At the LAK on r2SCAN geometries level, an O atom (bonded to 1 In and 2 Zn; 3.61 Å from the defect) at interstitial H (charge +1; as a hydroxyl; nearest metals Zn at 2.4 Å, Zn at 2.5 Å, Zn at 2.6 Å, Ga at 2.9 Å and Zn at 3.2 Å) in amorphous In-Ga-Zn oxide (In:Ga:Zn = 2:1:3) (remark: such values missed their lab check; a learned potential made the glass; includes a lasting rearrangement of the glass) shows a quadrupole coupling C_Q of ¹⁷O of -3.24 MHz. At the DFT (r2SCAN) level, a Zn atom (bonded to 4 O; to 5 O without the defect; 2.62 Å from the defect) at interstitial H (charge -1; as H on metal; nearest metals Zn at 1.6 Å, In at 2.0 Å, Zn at 2.4 Å, Zn at 2.6 Å and Zn at 3.2 Å) in amorphous In-Ga-Zn oxide (In:Ga:Zn = 5:1:6) (remark: not checked against measurements; a learned potential made the glass; usually not the lowest form at this charge; includes a lasting rearrangement of the glass; without the cell's charged background, about 0.2 eV higher per unit of positive charge; with the core hole its sign may differ) shows an initial-state Zn 1s binding-energy shift (relative to its element's mean in the defect-free film) of -0.17 eV and an initial-state Zn 1s binding-energy shift (relative to the same atom without the defect) of 0.21 eV. At the LC-ωPBE-D3(BJ)/SMD//B3LYP-D4 level, the Si-H bond cleavage of cluster SiH2(GeH3)-H (SiGe model) by HF(aq) with H3O⁺(aq) (explicit solvation by 3 extra waters, 1 molar etchant in preassociated form, direct channel, not via an adduct) (remark: this method missed its lab check; the change with temperature is unreliable) shows a log10 of the Eyring rate per bond in s⁻¹ (80 °C, 1 mol/L of preassociated etchant) of -3.3. According to PBEsol on r2SCAN geometries, Sb incorporated on the Hf sublattice in hafnium nitride (HfN) [Fm-3m, No. 225] (element-rich limits at μ_i = μ_i(pure element) or where a vacancy formation energy reaches zero, other compounds neglected) (remark: not checked against measurements) has a solution energy (Hf-rich, Sb from bulk Sb) of 6.85 eV and a solution energy (N-rich, Sb from bulk Sb) of 4.95 eV. According to DFT (r2SCAN), interstitial-type H defect near the interface of an orthorhombic Hf0.5Zr0.5O2(100) layer on non-crystalline SiO2 (1.8 Å into the amorphous SiO2 from interface 1, bonded to 1 O at charge +1, bonded to 1 Si at charge -1, Fermi level at the VBM of orthorhombic Hf0.5Zr0.5O2, against H2 molecules) (remark: one site in one model; not checked against measurements) has a formation energy (charge +1) of -2.56 eV and a formation energy (charge -1) of 3.12 eV. According to rev-vdW-DF2, an ordered monolayer of the phosphonic acid C7H9O3P (R-PO(OH)2 → RPO3H* + ½ H2, R = benzyl) on pristine Rh(111) (grafting density 4.6 molecules/nm², 2 per simulation cell) (remark: this kind of calculation missed its lab check) has a monolayer thickness (from the uncoated surface's top atom to the molecules', not counting H) of 7.8 Å. At the RPBE level, a lone In adatom on TiN(111) with O filling all the sites that the next N layer would occupy (remark: the same calculation in r2SCAN+rVV10 missed its lab check on metal adatoms; an idealized termination) shows an adsorption energy from the free atom (negative if bound) of -2.187 eV. At the harmonic transition-state theory on r2SCAN+rVV10//rev-vdW-DF2 level, the reaction Ir(C2H4)2(acac)* → Ir(C2H4)(acac)* + C2H4* on Ir(211) precovered with 2.2 Si per nm² (1.82 nm² cell, acac: acetylacetonate) (remark: the same calculation in rev-vdW-DF2 missed its lab check on clean surfaces' barriers; an adsorbed state may be short-lived; only an estimate, as no saddle converged; may be too fast, as any rise to the separated fragments isn't counted) shows a log10 of the forward rate constant in s⁻¹ (200 °C) of 5.9, a log10 of the forward rate constant in s⁻¹ (300 °C) of 7.1 and a log10 of the forward rate constant in s⁻¹ (400 °C) of 7.9. At the RPBE//rev-vdW-DF2 level, NH2NH adsorbed on Ru(0001) precovered with 5.9 CH3 per nm² (1.02 nm² cell) (remark: the same calculation in rev-vdW-DF2 missed its lab check on clean surfaces) shows a formation energy (against NH3(g) and H2(g)) of 1.61 eV and a change in adsorption energy from the clean surface (positive if weaker) of 0.52 eV. At the r2SCAN+rVV10 level, the reaction Zn(N2H4)* + N2H4(g) → Zn(N2H4)2* at a top Zn atom (originally bonded to 5 F) on ZnF2(110) (1.65 nm² cell) (remark: not checked against measurements; a state may be metastable) shows a reaction energy of the ligand's uptake of -0.77 eV. According to binary-encounter-Bethe (BEB) theory on G0W0 levels//ωB97X-D3(BJ), gaseous As(CF3) (name: (trifluoromethyl)arsenic) (remark: not checked against measurements) has a total electron-impact ionization cross section at 100 eV of 8.47 Å², a total electron-impact ionization cross section at 200 eV of 7.29 Å², a total electron-impact ionization cross section at 500 eV of 4.61 Å² and a total electron-impact ionization cross section at 1000 eV of 2.88 Å². At the DFT (r2SCAN) level, a near-interface V_As in a pseudomorphic Al0.25Ga0.75As/GaAs(001) heterostructure (distance into Al0.25Ga0.75As from interface 1: 5.0 Å, first coordination shell of 1 Al and 3 Ga) (remark: one site in one model; one charge is only metastable; the same calculation in HSE06 missed its lab check) shows a transition level above valence band of GaAs (+3/+2) of -0.22 eV, a transition level above valence band of GaAs (+3/+1) of -0.35 eV and a transition level above valence band of GaAs (+2/+1) of -0.48 eV. According to RPBE, a near-interface Ge dangling-bond defect backed by one Ge and two Si at SiO2 on relaxed Si0.25Ge0.75(001) (0.9 Å into the Si0.25Ge0.75 from interface 1, total charge 0, reaction: Ge-H + H′2 → Ge-H′ + HH′) (remark: one path at one site in one model; the products have a lower arrangement; the same calculation in HSE06 missed its lab check) has a reverse barrier of 2.12 eV and a reaction energy (final less initial state) of 0.83 eV. According to rev-vdW-DF2//r2SCAN+rVV10, the removal of one surface atom as H2O(g) on initially bare rutile TiO2(110), after adsorbing 5.2 HBr per nm² (1.15 nm² cell) (remark: not checked against measurements; a rebuilt layer, which a real surface needn't reach; an upper bound; sensitive to the slab's thickness) has a removal energy (at the easiest site found, with any ligands taken from the surface) of 0.94 eV. At the PBEsol ΔSCF on r2SCAN+rVV10 geometries level, a B atom (bonded to 3 F, and to O of the surface) of intact adsorbed BF3 on (0001)-oriented wurtzite-phase ZnO, surface-hydroxylated to 5.6 bridging OH groups/nm² (θ = 0.92 nm⁻²) (remark: its lab check passed, but had no case like this; the slab has an unscreened polarization field; the slab's own field lowers the top's lines by roughly 0.2 eV against the substrate's; a bond of the surface opens) shows a core-level B 1s binding energy (from the vacuum level of the adsorbate-free surface, calibrated to one measured line) of 197.12 eV. According to rev-vdW-DF2, the Re_5 cluster on a 1T-HfS2 monolayer (lowest-energy structure found, unreacted with the surface) (remark: the same calculation in r2SCAN+rVV10 missed its lab check; a much lower form may have been missed; a larger cell may hold a lower, longer shape; rests on an intact structure that is metastable against reacting with the surface; the flat form isn't level) has a binding energy per atom against isolated adatoms (positive if bound) of 0.79 eV, an energy to detach one atom as an isolated adatom of 1.17 eV, an energy per atom relative to the bulk metal of 3.01 eV and a binding energy per atom against free atoms (positive if bound) of 5.07 eV. At the rev-vdW-DF2 level, SiH3 adsorbed on Si-terminated tetragonal WSi2(112) precovered with 4.8 CH3 per nm² (1.24 nm² cell) (remark: this method missed its lab check on clean surfaces) shows a formation energy (against SiH4(g) and H2(g)) of -0.10 eV. At the ωB97M-V/SMD//B3LYP-D4 level, the third transition state in the aqueous cleavage of the Si-N bond of Si(CH2SiH3)(OH)2-NHSiH3 (a cluster model of SiCN) by water (helped by NH3) (3 further explicit waters, etchant at 1 mol/L, associative path; at this point: Si-N breaks) shows a Si-N Wiberg bond order (bond to the leaving group) of 0.22, an intrinsic atomic orbital charge on the central Si of 1.77 e and an intrinsic atomic orbital charge on the leaving N of -0.96 e. At the hybrid DFT (HSE06) level, substitutional B on the Si site with added H near the SiO2/Si(001) interface (7.8 Å from interface 1 on the Si side) (remark: one site in one model; shallow levels aren't counted) shows a stable charge across the gap of Si of 0.00 e. According to r2SCAN-D4//ωB97X-D3(BJ), the gas-phase ion-pair formation e⁻ + Ti(C5Me5)H3 → TiH3⁻ + C5Me5⁺ + e⁻ (remark: not checked against measurements) has a thermochemical threshold energy at 0 K of 9.38 eV. According to r2SCAN+rVV10, a Si atom (bonded to 4 Ta of the surface) of reacted Si2Cl6 (split into ClSi (on Ta), 5 × Cl (on Ta) and Si (on Ta)) on pristine Ta(110) (θ = 0.81 nm⁻²) (remark: other products may be lower) has a shortest bond length Si-Ta (to the surface) of 2.44 Å, a longest bond length Si-Ta (to the surface) of 2.77 Å and a height above the adsorbate-free surface's top heavy atom of 1.7 Å. According to r2SCAN on HSE06 geometries, a complex of F incorporated on the O sublattice and F incorporated on the O sublattice in magnesium oxide (MgO) (charge +1, spin 1/2, about D2h symmetry, nucleus: Mg with 4 O at 2.02 to 2.09 Å, with the most spin, mean of 2 alike) (remark: this charge is never the stable one) has a quadrupole coupling eQVzz/h of ²⁵Mg of -5.18 MHz and a net spin on the atom (in its Voronoi cell) of 0.142 electrons. At the RPBE-D3//r2SCAN+rVV10 level, AsH3 adsorbed on fluorinated monoclinic HfO2(001) with 7.6 bridging F per nm² (not dissociated, surface concentration 0.95E14 cm-2) (remark: not checked against measurements; one of several forms of this termination; the surface is metastable, as it has a lower form) shows an adsorption energy (negative if bound) of -0.59 eV. According to optB86b-vdW, a bilayer of GaSe-type GaInS2 (S-In-Ga-S from the bottom) on HfSe2 in AbC CbbC stacking (stacking listed bottom to top, anions in uppercase, layers strained to a common in-plane lattice constant) (remark: not checked against measurements) has an electrostatic potential step (vacuum above minus below) of 394.6 mV. At the optB88-vdW//rev-vdW-DF2 level, the process that consumes WBr5(g) and 5 SiH(CH3)3(g) and evolves 5 SiBr(CH3)3(g) and 5/2 H2(g) per atom of solid tungsten deposited (remark: this method missed its lab check, putting depositions too far uphill) shows an electronic reaction energy of -3.81 eV, a reaction free energy with each gas at 1 bar (200 °C) of -4.50 eV, a reaction free energy with each gas at 1 bar (300 °C) of -4.62 eV and a reaction free energy with each gas at 1 bar (400 °C) of -4.76 eV. At the hybrid DFT (HSE06) level, Ga on Al's site next to interstitial H in α-Al2O3 [R-3c] (net spin 1 μB at charge 0 and 0 μB at charge -1) (remark: one charge is never the lowest (negative U); such values missed their lab check) shows an emission width at 0 K (electron capture at charge 0) of 0.81 eV and an emission width at 0 K (hole capture at charge -1) of 0.76 eV. At the RPBE//r2SCAN+rVV10 level, the etch step (*O)SiF2(CH3) + HF(g) + H2O(g) → *OH + H2O(g) + SiF3(CH3)(g) (HF breaking the last Si-O back bond, with H2O as the proton's relay) on hydroxylated (101) face of α-cristobalite (SiO2) bearing 4.9 Q³ silanols per nm² (1.63 nm² surface cell) (remark: not checked against measurements) shows a co-adsorption energy of both molecules before reaction (negative if bound) of -0.85 eV, a reaction energy (from the separated reactants to the separated products) of -0.34 eV, a reaction energy (from the separated reactants to the adsorbed products, before desorption) of -0.62 eV and a desorption energy of both gaseous products of 0.28 eV. According to transition-state theory with Eckart tunneling on PW6B95-D3(BJ)//ωB97X-D3(BJ), the protonolysis reaction Ta(OH)Br4(g) + H2O(g) → Ta(OH)2Br3(g) + HBr(g) (remark: the same calculation in ωB97M-V missed its lab check on rates) has a log10 of the rate constant in cm³ molecule⁻¹ s⁻¹ (100 °C, high-pressure limit) of -15.0, a log10 of the rate constant in cm³ molecule⁻¹ s⁻¹ (200 °C, high-pressure limit) of -14.7, a log10 of the rate constant in cm³ molecule⁻¹ s⁻¹ (300 °C, high-pressure limit) of -14.5 and a log10 of the rate constant in cm³ molecule⁻¹ s⁻¹ (400 °C, high-pressure limit) of -14.3. At the rev-vdW-DF2//r2SCAN+rVV10 level, the reaction O-H* + Y(EtCp)3 → O-Y(EtCp)2* + EtCpH (first ligand exchange) on hydroxylated cubic bixbyite Y2O3(111) with 3.1 bridging OH groups per nm² (1.94 nm² surface cell) (remark: not checked against measurements) shows a reaction energy (from the separated reactants to the separated products) of -0.33 eV, a reaction energy (from the separated reactants to the separated products, at the best site found) of -0.82 eV, a reaction energy (from the separated reactants to the adsorbed products, before desorption) of -1.25 eV and a desorption energy of the gaseous product of 0.92 eV. At the r2SCAN + T-matrix and Boltzmann transport level, O on Sb's site in AlSb [F-43m] (charge +1, O relaxed off the site, no free-carrier scattering, 1e20 defects/cm³) (remark: this method missed its lab check on dopants that give free carriers; the defect's scattering is probably a little low) shows a lattice thermal conductivity at 200 K of 18.1 W/(m K), a lattice thermal conductivity at 400 K of 11.8 W/(m K) and a lattice thermal conductivity at 600 K of 9.19 W/(m K). According to r2SCAN on HSE06 geometries, substitutional Be in C [Fd-3m, No. 227] (charge -1, spin 1/2, about C3v symmetry, nucleus: C with 3 C at 1.50 to 1.53 Å and 1 Be at 1.63 Å, 2.72 Å from the atom with the most spin, mean of 3 alike) has a net spin on the atom (in its Voronoi cell) of 0.042 electrons. According to DFT (LDA), anatase-structured TiO2–HfO2 ordered as a (100) superlattice (2 and 2 cation planes in turn, stress-free, space group Pmna, the ideal anatase cell's axes) (remark: not checked against measurements; functionals give different space groups) has a lattice constant a of 3.825 Å, a lattice constant b of 3.886 Å, a lattice constant c of 10.032 Å and a volume per formula unit of 37.28 Å³.